{"formula": "tetragonal Th5PSe4", "sg": "I4/mmm, no. 139", "case": "(001)-oriented surface", "xc": "RPBE", "non-dissociative N2 adsorption energy with the RPBE functional [eV]": -0.42}
{"formula": "Mg6GaGe2", "sg": "Immm", "xc": "DFT-r2SCAN", "E_form [eV/atom]": -0.26}
{"formula": "TmPt3Si2", "sg": "Imma", "case": "(112) surface", "xc": "DFT-r2SCAN", "specific surface energy [J/m2]": 1.02}
{"formula": "monoclinic Al2Se2S", "sg": "Cc, no. 9", "xc": "DFT-r2SCAN", "mean atomic volume [Å^3/atom]": 24.4}
{"formula": "Ti5Al2C3", "sg": "R-3m", "case": "dilute As solute", "xc": "DFT-r2SCAN", "ΔH_sol(As on C site) [eV]": 0.67, "ΔH_sol(As on C site) at saturation [eV]": 2.78, "As_C defect relaxation volume ΔV_rel [Å³]": 13.3}
{"formula": "BaPd2Ge", "sg": "Pnma", "xc": "DFT-r2SCAN", "calculated density [g/cm^3]": 8.10, "ΔE vs. competing phases [meV per atom]": 74, "cohesive energy [eV/atom]": 4.19, "Fermi-level density of states [per eV per atom]": 0.45}
{"formula": "trigonal La4Se2I3", "sg": "P-3m1, no. 164", "xc": "r2SCAN+rVV10, for its lowest face", "surface energy [J/m2]": 0.11, "work function [eV]": 3.83}
{"formula": "orthorhombic Zr5Ge4", "sg": "Pnma, no. 62", "xc": "DFT-r2SCAN", "magnetization M [Bohr magnetons per atom]": 0.00}